Calculated properties

- ordered Sn0.25Si0.75C (R3m): PET-OMAD-S (machine-learned potential) lowest optical phonon at the zone centre (negative if imaginary) 112.3 cm⁻¹